Simulation summary

MnZn6CoN2 [#139] by DFT (PBEsol) (remark: doubtful: the cell and its end members may not have kept one structure) → mixing energy relative to Zn3CoN and MnZn3N in the P4/mmm structure -10.88 meV per atom